formula  symmetry  method  atomic volume [Å^3/atom]
S5 Se1 Ta1 Ti2  P3m1, No. 156  rVV10  20.2